Computed values

An I atom (bonded to Ta of the surface; one of 2 alike) of reacted SiI4 (split into I2Si (on Ta) and 2 × I (on Ta)) on distorted cubic TaN(100) without adsorbates (areal coverage of 0.65 per square nanometer) was studied in r2SCAN+rVV10 (remark: the thin slab distorts; the surface is metastable, as it has a lower form; other products may be lower), where its d(I–Ta_surf) equals 2.80 Å and its perpendicular height above the outermost heavy atom of the adsorbate-free substrate equals 2.2 Å.